First-principles data

crystal & experiment & method & lattice parameter a [angstrom] & lattice parameter c [angstrom] & D_calc [g cm⁻³] & mean NN distance [angstrom] \\
\hline
tetragonal calcium chloride & CaCl2 (hydrophilite, Pnnm): density 2.152 g/cm³ (given as specific gravity) & HSE06 & 6.431 & 4.192 & 2.126 & 2.753 \\